First-principles data

## Hg₂CdS₂Se [#36]
DFT (PBEsol) results
remark: doubtful
orientation-averaged phonon thermal conductivity at 300 K: 1.080 W/(m K)
κl,avg (300 K, no isotope scattering): 1.085 W/(m K)